Calculated properties

1. aqueous cleavage of the Ge-O bond of GeH3-OH by H2O2 (keeping its O-O bond), 3 further explicit waters, etchant at 1 mol/L, associative path: ωB97M-V/SMD//B3LYP-D4 (remark: this method missed its lab check; no saddle was found, so a constrained structure stands in for it) Gibbs free energy of TS2 (Ge–O bond cleavage) relative to the separated reactants at 25 °C 31.8 kJ mol⁻¹
2. α-cristobalite SiO2(101) surface with 4.9 single silanol groups per nm², O atom (in C2H8AlHfO3; bonded to H, Al and Hf) of the adsorbed product of the step Hf-O-H* + AlMe3 → Hf-O-AlMe2* + CH4 (earlier: HfCl4 binds at O-H and loses Cl as HCl, then H2O replaces the grafted group's Cl with OH, releasing HCl (three times)), coverage 0.61 per nm²: r2SCAN ΔSCF on r2SCAN+rVV10 geometries (remark: not checked against measurements; the product may have lower forms) O 1s BE shift from O with 2 bonded H neighbors in H2O vapor -1.08 eV, ΔBE_initial(O 1s) vs. O bonded to 2 H in H2O(g) 1.21 eV, final-state effect on the O 1s core-electron binding energy shift from O bonded to 2 H in gaseous H2O -2.29 eV
3. polar orthorhombic HfO2 (space group Pca2₁), (011) film at -2% biaxial strain, lowest unconstrained path found for polarization reversal in 32 formula units: LDA (remark: not checked against measurements; the path passes a structure below both polar states) polarization reversal barrier 24.6 meV per formula unit
4. periodic bulk crystal of YF3 in Pnma, etch reaction YF3(s) + Hhfac(g) → YF2(hfac)(g) + HF(g): RPBE//r2SCAN+rVV10 (remark: only r2SCAN+rVV10 has a lab check's verdict) total reaction energy per atom removed 2.02 eV
5. wurtzite AlN, Ge_Al defect, charge 0, spin 1/2, about Cs symmetry, nucleus: Al with 4 N at 1.86 to 1.90 Å, 3.17 Å from the atom with the most spin, mean of 2 alike: DD-PBE0 on HSE06 geometries (remark: this charge is never the stable one; rough, as it's sensitive to the k-mesh; the isotropic part lacks core polarization) ²⁷Al Fermi contact coupling A_iso 11.7 MHz, axial part b of the aluminum-27 hyperfine interaction (A∥ = A_iso + 2b) 1.29 MHz
6. gas-phase reaction ScCl2(OSiMe3) → ScCl2 + OSiMe3: a collision-limit estimate on CCSD(T)//PBE0-D3(BJ) (remark: not checked against measurements) upper limit of log10 k∞ (k∞ in s⁻¹) at 200 °C -45.2, upper limit of log10 k∞ (k∞ in s⁻¹) at 300 °C -34.0, upper limit of log10 k∞ (k∞ in s⁻¹) at 400 °C -26.1
7. cubic GaN in F-43m, (110) antiphase boundary, after sliding sideways from the ideal structure: r²SCAN normal displacement across the fault (positive for expansion) 0.08 Å
8. tetragonal ZrO2 in P4_2/nmc, tetragonal structure, in shear on (010) along [001], other stresses relaxed: r²SCAN shear-induced dilatation at 1.4% shear strain 0.0 %, shear-induced dilatation at 2.4% shear strain 0.1 %, shear-induced dilatation at 3% shear strain 0.2 %, shear-induced dilatation at 3.5% shear strain 0.2 %, shear-induced dilatation at 4.4% shear strain 0.4 %, shear-induced dilatation at 5.2% shear strain 0.5 %
9. the reaction SiHF2* → SiHF* + F* on Si-terminated C54-TiSi2(111): optB88-vdW//rev-vdW-DF2 (remark: the same calculation in rev-vdW-DF2 missed its lab check) forward activation barrier from the adsorbed reactant 0.40 eV
10. the reaction acac* + NH3* → Hacac* + NH2* on Co(0001), Hacac: acetylacetone (enol), acac: acetylacetonate: rev-vdW-DF2 dTS(N-H), breaking bond 1.43 Å, O-H separation at the saddle point for the nascent bond 1.13 Å, transition-state imaginary-mode wavenumber with immobile slab atoms, sign dropped 558 1/cm, Bader charge on the adsorbate in the transition state (net) -1.19 e, zero-point energy correction to the forward activation energy -0.16 eV
11. hexagonal TaN in P-62m, bound O–vacancy pair, with the vacancy on the N site,, O next to 5 Ta, including the vacancy's formation, O taken from O2 gas, removed N referred to the pure element: RPBE on rescaled r2SCAN geometries (remark: not checked against measurements) solution energy E_sol excluding zero-point energy -0.56 eV, ΔE_sol (with r2SCAN ZPE correction) -0.51 eV
12. TiN(111), with a full layer of O in the places of the next N, and H on one O in three, bis(cyclopentadienyl)ruthenium adsorbed, 0.93 nm² cell: transition-state theory on rev-vdW-DF2//r2SCAN+rVV10 (remark: not checked against measurements) kB T² d ln k_des/dT for molecular desorption at 250 °C 0.70 eV, lg(k_des/s⁻¹), molecular desorption, T = 150 °C 8.2, lg(k_des/s⁻¹), molecular desorption, T = 250 °C 9.8, lg(k_des/s⁻¹), molecular desorption, T = 350 °C 10.9, lg(k_des/s⁻¹), molecular desorption, T = 450 °C 11.7
13. reaction PtCl2(CO)2(g) + SiH2Cl2(g) → Pt(SiHCl2)Cl(CO)2(g) + HCl(g): ωB97M-V//ωB97X-D3(BJ) (remark: not checked against measurements) enthalpy of reaction at 298 K -37.8 kJ mol⁻¹, Gibbs free energy change for the reaction at 100 °C and 1 bar -33.6 kJ mol⁻¹, Gibbs free energy change for the reaction at 200 °C and 1 bar -31.9 kJ mol⁻¹, Gibbs free energy change for the reaction at 300 °C and 1 bar -30.2 kJ mol⁻¹, Gibbs free energy change for the reaction at 400 °C and 1 bar -28.4 kJ mol⁻¹
14. clean Si(001) 2×1, reaction SiH3CH3(g) → SiH2CH3* + H* (dissociative adsorption; SiH2CH3 goes to the Sn atom and H to the Si atom) at the two atoms of one dimer (bare Si and bare Sn), 2.36 nm² cell: r2SCAN+rVV10 (remark: the saddle covers only part of the step) TS distance between the Si and Sn atoms that become bonded 3.36 Å, TS distance between the H and Si atoms that become bonded 1.55 Å, d(Si–H) at the TS (bond cleaved) 1.98 Å, lower bound on the TS imaginary frequency 225 1/cm
15. rutile TiO2 with 1 Al for Ti and 1 F for O in 8 formula units, lowest arrangement found, (001) film at 0% biaxial strain, space group Cm: DD-PBE0 on r2SCAN+rVV10 geometries (remark: not checked against measurements) theoretical bandgap 3.45 eV
16. amorphous gallium zinc oxide with an atomic Ga:Zn ratio of 1:2, Zn atom (bonded to 4 O at 1.94 to 2.16 Å), defect-free, quenched sample 1: r2SCAN with semicore states (remark: such values missed their lab check; a learned potential made the glass) ⁶⁷Zn NQCC (C_Q) -12.2 MHz
17. monoclinic Ga2O3 in C2/m, β-gallia-type structure, axes b < c < a, β = 104°, in tension along [010], other stresses relaxed: r²SCAN (remark: not checked against measurements; approximate; only a few wavevectors were tested) true stress at the onset of the first instability (elastic) 18.1 GPa, tensile engineering strain at first instability 8.5 %
18. amorphous In-Ga oxide (In:Ga = 1:1), In atom (bonded to 5 O at 2.05 to 2.19 Å) (the lower in coupling of 2 such), defect-free, quenched sample 3: r²SCAN (remark: such values missed their lab check, which had only other elements; a learned potential made the glass) ¹¹⁵In quadrupolar coupling constant C_Q -202 MHz, EFG asymmetry parameter η 0.35
19. cyclo[CCHCH(O)CHCHCH]* + * → cyclo[CCCH(O)CHCHCH]* + H* over Mo(321): optB88-vdW//rev-vdW-DF2 (remark: not checked against measurements) ΔE of reaction with adsorbates at infinite separation -0.87 eV
20. a shorted capacitor of tetragonal (P4mm) BaTiO3 (001) between TiC(001) electrodes, 16 cation planes thick, ending in TiO2 below and BaO above, rock-salt TiC strained to fit the film, abrupt single-domain model, polarized away from the top interface: LDA on r2SCAN+rVV10 geometries (remark: not checked against measurements; the electrode is strained by up to 8.2%; sensitive to the k-mesh; carriers spilled into the film in r2SCAN+rVV10, so barriers and fields reflect a pinned band edge, not the interface) electric field in the film perpendicular to the interfaces (positive in the polarisation direction) 0.1 MV/cm
21. Al(acac)(CH3)2 on the Rh(111) surface, acac: acetylacetonate: r2SCAN+rVV10//rev-vdW-DF2 (remark: the same calculation in rev-vdW-DF2 missed its lab check on binding energies; a bond is so stretched that an adsorbate may be little more than its pieces; some starts fell apart, so it may be short-lived; the slab's lower magnetic state isn't used) harmonic ΔG_ads at 200 °C, 10 Pa -1.21 eV, harmonic ΔG_ads at 300 °C, 10 Pa -0.87 eV, harmonic ΔG_ads at 400 °C, 10 Pa -0.53 eV
22. perovskite superlattice with SrTiO3 and LaScO3 layered parallel to the (111) plane, 3 and 1 cation planes in turn, stress-free, space group P1, pseudocubic axes a ≤ b ≤ c, single domain at 0 K and fixed strain: LDA (remark: the same calculation in r2SCAN+rVV10 missed its lab check; the cell is polar, so this may be a frozen ferroelectric's response; omits the quantum motion that keeps real SrTiO3 non-polar) smallest principal static dielectric constant εs,min 66.3, middle eigenvalue of ε_static 75.3, largest eigenvalue of the static dielectric tensor 83.6
23. bare W(110), surface W atom (bonded to 10 W, and to 2 F of the adsorbate; 0.1 Å above the adsorbate-free surface's top heavy atom) beside reacted ClF3 (split into Cl (on W) and 3 × F (on W)), coverage 0.88 per nm²: r2SCAN+rVV10 (remark: other products may be lower) min. W-W bond distance 2.63 Å, upper end of the W–W bond-length range 3.27 Å, min. W-F bond length (F in adsorbate) 2.11 Å, d_max(W–F) to the adsorbate 2.56 Å
24. sulfur substituted for aluminum at the coincidence interface of RhAl(110) and oxygen-terminated alpha-quartz SiO2(0001), substituting on the most open Al site, one solute atom per 1.25 nm², matched at 10:6 surface cells, rotated by 0°, SiO2 strained by 0.9% and -1.1%: r²SCAN (remark: not checked against measurements; an idealized interface, with no sites tried inside the SiO2; the partner has distorted; a lower structure may exist) segregation energy relative to a substitutional site in bulk RhAl (negative = favorable segregation) -2.17 eV